First-principles data

According to DFT (PBEsol), the band of the bend of OH bonded to B (mixed with the Si-O stretch of O bonded to B and Si; B-O stretch of O bonded to B and Si; the higher in wavenumber of 2 such; one mode per cell) at the reacting site before the step B-O-H* + HfCl4 → B-O-HfCl3* + HCl (earlier: BCl3 binds at O-H and loses Cl as HCl, then H2O replaces the grafted group's Cl with OH, releasing HCl (twice)) on α-cristobalite SiO2(101) with 4.9 single silanols per nm² (1.6 nm² cell) (remark: not checked against measurements; rough, from few k-points) has an IIR per cell (in-plane, x + y) of 150 km/mol. At the DFT (PBEsol) level, the band of the bend of SiH bonded to three Si (2 modes per cell) at the reacting site after the step SiH2Cl2(g) → SiH2Cl* + Cl* (at two neighbouring top atoms (bare Si and bare Si)) on (111)-oriented silicon with hydrogen surface termination outside the reaction site (lateral cell size 1.2 nm²) (remark: not checked against measurements; the product may have lower forms; rough, from few k-points) shows an IIR per cell (in-plane, x + y) of 610 km/mol. At the r2SCAN+rVV10 level, the band of the skeletal bend at C bonded to Mo and O (mixed with the skeletal bend at Mo bonded to five C and four Cu; the highest in wavenumber of 3 such; 3 modes per cell) at the reacting site after the step Mo(CO)6 → Mo(CO)5* + CO* on clean Cu(111) (lateral cell size 0.9 nm²) (remark: not checked against measurements; the product may have lower forms) shows an out-of-plane IR intensity per cell of 59 km/mol. According to rev-vdW-DF2, the band of the torsion of OH bonded to Ga (one mode per cell) at the reacting site before the step O-H* + SiH3(NiPr2) → O-SiH3* + HNiPr2 on a-InGaZnO4 surface at a coverage of 6.9 OH/nm² (lateral cell size 1.2 nm²) (remark: not checked against measurements; one small patch, and a learned potential made the glass) has an out-of-plane IR intensity per cell of 16 km/mol. At the r2SCAN+rVV10 level, the band of the Mo-C stretch of C bonded to Mo and O (mixed with the skeletal bend at C bonded to Mo and O; the lower in wavenumber of 2 such; one mode per cell) at the reacting site after the step Mo(CO)6 → Mo(CO)5* + CO on hydroxylated monoclinic HfO2(-111) slab carrying 2.3 bridging and 2.3 terminal OH groups per square nanometer (lateral cell size 1.3 nm²) (remark: not checked against measurements; the product may have lower forms) shows an out-of-plane IR intensity per cell of 0.4 km/mol. At the DFT (PBEsol) level, the band of the twist of NH2 bonded to Hf and Si (mixed with the wag of NH2 bonded to Hf and Si; the higher in wavenumber of 2 such; one mode per cell) at the reacting site after the step N-HfCl(NH2)2* + NH3 → N-Hf(NH2)3* + HCl (earlier: HfCl4 binds at N-H and loses Cl as HCl, then NH3 replaces the grafted group's Cl with NH2, releasing HCl (twice)) on β-Si3N4(0001) with 6.0 NH2/nm² and 6.0 NH/nm² (lateral cell size 1.5 nm²) (remark: not checked against measurements; the product may have lower forms) shows an out-of-plane IR intensity per cell of 21 km/mol. According to rev-vdW-DF2, the band of the symmetric Ru-Al stretch of Al bonded to two C and three Ru (mixed with the motion of the slab's own bonds; one mode per cell) at the reacting site after the step AlMe3 → AlMe2* + Me* on clean Ru(0001) (lateral cell size 1.0 nm²) (remark: not checked against measurements; the product may have lower forms) has an out-of-plane IR intensity per cell of 3.2 km/mol.